Simulation summary

Calculations on the gas-phase dissociative ionization e⁻ + HfCl(NH3) → Hf(NH3)⁺ + Cl + 2 e⁻ with B2GP-PLYP-D3(BJ)//ωB97X-D3(BJ) (remark: not checked against measurements; spin-contaminated) yield a thermochemical reaction threshold ΔE(0 K) of 10.94 eV. Calculations on a vacancy of O next to interstitial H in HfZrO4 (Pc) (polar orthorhombic phase, Hf and Zr in alternate (001) planes, charge -2, spin 1/2, on the O site with 1 Hf and 2 Zr at a mean 2.11 Å, about C1 symmetry, nucleus: Zr with 1 H at 2.10 Å and 6 O at 2.10 to 2.75 Å, 3.17 Å from the atom with the most spin) with HSE06 yield a spin-up minus spin-down electron count in the atom's Voronoi cell of 0.268 electrons, a PAW-sphere s spin population of the atom of 0.027 electrons, a spin-up minus spin-down p occupation in the atom's PAW sphere of 0.002 electrons, a d contribution to the site's PAW-sphere spin magnetisation of 0.174 electrons and a f-projected spin magnetization within the atom's PAW sphere of 0.001 electrons. With LAK on r²SCAN geometries, we obtain for a Ga atom (bonded to 4 O at 1.81 to 1.94 Å) in amorphous In-Ga-Zn-O (In:Ga:Zn = 2:1:1) (sample 3, generated by quenching, no defect introduced) (remark: such values missed their lab check; a learned potential made the glass) a ⁷¹Ga C_Q of 19.8 MHz. Calculations on the reaction Ir(acac)3* + O* → Ir(acac)2* + CH3C(O)2CHC(CH3)O* on Ir(111) (acac: acetylacetonate) with rev-vdW-DF2 (remark: this method missed its lab check; the path may rise further; the barrier may be far too high, as the path may not begin at the reactant's lowest pose; only an estimate, as no saddle converged) yield an activation barrier with respect to the separately adsorbed reactants of 1.91 eV. Calculations on cesium mercury bromide (CsHgBr3) (Pm-3m) (relaxed using the r2SCAN functional) with PBEsol + Boltzmann transport with a constant relaxation time (remark: the same calculation in r2SCAN missed its lab check on Hall coefficients for a constant mean free path; without dispersion, so weakly bound layers or chains may lie too far apart; the mean Hall coefficient's sign depends on the scattering that is assumed) yield a weak-field ordinary Hall coefficient at 295 K of -61.3 ×10⁻¹⁰ m³/C. With ωB97M(2)//ωB97M-V, we obtain for the gas-phase reaction V(OtBu)4 → V(OH)(OtBu)3 + Me2C=CH2 (remark: not checked against measurements) a single-step barrier height in enthalpy at 298 K of 223.7 kJ/mol. With RPBE//rev-vdW-DF2, we obtain for bond scission in RuCl(CO)* to give RuCl* and CO* on Al-terminated RuAl(100) with a pre-existing C adlayer of 5.6 atoms per nm² (slab area 1.07 × 10⁻¹⁴ cm² per cell) (remark: the barrier may be too high, as the path starts above the reactants' lowest state; the surface itself rearranges; the layer rearranges into a higher form than its reference, and a lower one may exist; the barrier may be too low, as DFT didn't follow the whole path) a ΔE_TS relative to the clean surface (gas-phase reference for both) of 0.20 eV. With HSE06 on r²SCAN+rVV10 geometries, we obtain for scandium-doped GaN, hexagonal BN-like polymorph with planarity enforced, 16.7% cation-site doping (-2% biaxial strain relative to the wurtzite phase's (0001) plane, one Ga40Sc8N48 SQS cell) (remark: this method missed its lab check) a calculated band-gap energy (counting any defect levels) of 3.45 eV. With r2SCAN, we obtain for an O atom (bonded to 2 In and 2 Ga; 3.99 Å from the defect) at interstitial H (charge -1; as H on metal; nearest metals In at 2.0 Å, In at 2.0 Å, In at 2.8 Å, In at 2.9 Å and In at 3.0 Å) in amorphous In-Ga-Zn-O (In:Ga:Zn = 3:1:1) (remark: such values missed their lab check; a learned potential made the glass; usually not the lowest form at this charge; includes a lasting rearrangement of the glass) a NQCC C_Q for ¹⁷O of 2.50 MHz and an electric field gradient asymmetry parameter of 0.89. Calculations on N on the O site complexed with N on the O site in β-gallium(III) oxide (charge 0, at a 3-fold site of O, C2h symmetry) with HSE06 at r²SCAN's lattice yield a bond length r(N–N) in the defect center of 1.521 Å. With RPBE ΔSCF on r²SCAN+rVV10 geometries, we obtain for a Hf atom (bonded to 4 Cl, and to 4 Cu of the surface) of intact adsorbed HfCl4 on clean Cu(111) surface (surface coverage 1.14 nm⁻²) (remark: its lab check passed, but had no case like this; its calibration, in a metal, may not carry over; less sure for a transition metal in a compound) an E_B(Hf 4f7/2) (E_F = 0, calibrated to one experimental line) of 15.84 eV. With r2SCAN, we obtain for a free-standing 1.67 nm thick (001) film of NiSi (Pnma) (24 atomic layers, both faces Si-terminated and cut 0.59 Å above the next Ni layer) (remark: a slightly lower magnetic state may exist) a N(E_F) of 0.345 states/(eV atom). With r2SCAN, we obtain for a single N-for-O substitution in amorphous-phase InGaZnO4 (O site with d(O–Zn) = 1.97 Å, d(O–Ga) = 2.01 Å and d(O–In) = 2.11, 2.54 Å in the defect-free cell, ε_F at CBM, μ = ½E(N2) and ½E(O2)) (remark: a learned potential made the glass; not checked against measurements, and a related check on crystals missed; one site in one model) a defect formation energy E^f[X^q] for q = +1 of 5.67 eV and a defect formation energy E^f[X^q] for q = -1 of 4.33 eV. Calculations on dissociative electron ionisation of an isolated HfCl2 molecule giving neutral HfCl, Cl⁺ and 2 outgoing electrons with B2GP-PLYP-D3(BJ)//ωB97X-D3(BJ) (remark: not checked against measurements; spin-contaminated) yield a thermochemical reaction threshold ΔE(0 K) of 18.13 eV. Calculations on the reaction Hf(NMe2)4 → C8H23HfN4* + H* (by C-H scission; Hf(NMe2)4 = tetrakis(dimethylamido)hafnium) at a full inhibitor layer of benzaldehyde (bound by benzaldehyde → C7H5O* + ½ H2; 2.5 per nm²), less one molecule per cell, on clean Ru(0001) surface (A = 1.57 nm², P = 10 Pa) with transition-state theory on r²SCAN+rVV10 (remark: not checked against measurements; assumes that the H is carried off; with estimated vibrations) yield a log10 of the net rate per site in s⁻¹ at 150 °C, for this reaction in the absence of competing ones of -0.6, a log10 of the net rate per site in s⁻¹ at 250 °C, for this reaction in the absence of competing ones of -1.8 and a log10 of the net rate per site in s⁻¹ at 350 °C, for this reaction in the absence of competing ones of -2.5. With r2SCAN, we obtain for a Zn atom (bonded to 3 O; 3.46 Å from the defect) at an O vacancy holding two H (charge +2; as one H on metal and a hydroxyl; the missing O was bonded to 1 In, 1 Ga and 2 Zn; nearest metals In at 2.0 Å, Zn at 2.2 Å, Zn at 2.4 Å, Ga at 2.6 Å and Zn at 3.5 Å) in amorphous In-Ga-Zn-O (In:Ga:Zn = 1:1:2) (remark: such values missed their lab check; a learned potential made the glass; includes a lasting rearrangement of the glass) a ⁶⁷Zn quadrupole coupling C_Q (eQV_zz/h) of 50.4 MHz and an electric field gradient asymmetry parameter of 0.57. Calculations on a bilayer of MoSSe (S-Mo-Se from the bottom) in AbA BaB stacking (sites lettered from the bottom, anions in capitals) with rev-vdW-DF2 with spin-orbit coupling (remark: not checked against measurements) yield a valence band maximum at the Γ point with respect to the top-surface vacuum level of -4.725 eV, a contribution of layer 1 from the bottom to the valence band maximum of 78 %, a contribution of layer 2 from the bottom to the valence band maximum of 22 %, a conduction band edge at K with respect to the vacuum level above the slab of -3.853 eV, a wavefunction weight on layer 1 from the bottom at the conduction band edge E_c of 0.00 % and a wavefunction weight on layer 2 from the bottom at the conduction band edge E_c of 100 %. Calculations on Al on the In site complexed with C on the O site in bixbyite indium(III) oxide (charge +2, on the In site with 6 O at 2.13 to 2.23 Å, atom: O with 1 C at 1.29 Å and 2 In at 2.26 to 2.40 Å, 1.3 Å from the defect) with PBEsol ΔSCF on r²SCAN geometries (remark: such values missed their lab check; less sure, as charge may have moved towards the hole) yield a ΔE_B(O 1s) relative to the perfect crystal of 2.89 eV. Calculations on the reaction Ag* + Cl* + Hacac(g) → Ag vacancy + Ag(acac)(g) + HCl(g) at a top Ag atom (originally bonded to 4 Cl) on AgCl(100) (1.81 nm² cell) with HSE06-D3(BJ)//r²SCAN+rVV10 (remark: r2SCAN+rVV10 missed its lab check on which materials etch; the whole slab distorted, so it may not be the real surface) yield an overall energy of reaction per atom etched of 3.67 eV. Calculations on the gas-phase reaction Hf(OMe)4(NMe3) → Hf(OMe)4 + NMe3 with PBE0-D3(BJ) yield a r(Hf-N), leaving ligand, reactant geometry of 2.464 Å, a total Wiberg-Mayer bond order to the leaving ligand of 0.26, a relaxed force constant of the breaking bond of 73 N/m, a Bader fragment charge of the leaving ligand before dissociation of 0.06 e and a D_e to unrelaxed fragments of 123 kJ/mol. With r²SCAN+rVV10, we obtain for benzotriazole adsorbed on Si(100)-(2×1), with one OH and one H on each dimer, and every OH on the same side of the row (coverage 0.85 per nm², intact) a min. d(H···N), H-bond with surface O-H as the donor of 1.82 Å and a largest change in nitrogen-nitrogen bond length on adsorption of -0.014 Å. With RPBE-D3//r²SCAN+rVV10, we obtain for Br2 on clean Ge(100)-p(2×2) with buckled dimers (coverage 0.78 per nm², reacted: split into 2 × Br (on Ge), 1 Br-Br bond opened) (remark: the same calculation in r2SCAN+rVV10 missed its lab check; other products may be lower) a reaction energy for chemisorption from the gas, with reaction at the surface (negative = exothermic) of -3.57 eV. With r²SCAN+rVV10, we obtain for the band of the bend of CH bonded to three C (mixed with the motion of the slab's own bonds; 8 modes per cell) at the reacting site after the step C-H* + MoO2Cl2 → C-MoO2Cl* + HCl on diamond(111), with one H on each top C atom (0.9 nm² cell) (remark: the product may have lower forms) an intensity-weighted centroid of the harmonic frequencies of 1293 cm-1 and a harmonic wavenumber with deuterium substituted for hydrogen of 1084 cm-1. Calculations on the reaction BuNH2 → C4H10N* + H* (by C-H scission; BuNH2 = butylamine) on clean W(110) surface (A = 1.13 nm², P = 10 Pa) with transition-state theory on r²SCAN+rVV10 (remark: this method missed its lab check on sticking probabilities; assumes that the H is carried off) yield a log10 of the net rate per site in s⁻¹ at 150 °C, for this reaction in the absence of competing ones of 4.5, a log10 of the net rate per site in s⁻¹ at 250 °C, for this reaction in the absence of competing ones of 4.4, a log10 of the net rate per site in s⁻¹ at 350 °C, for this reaction in the absence of competing ones of 4.4 and a log10 of the net rate per site in s⁻¹ at 450 °C, for this reaction in the absence of competing ones of 4.4.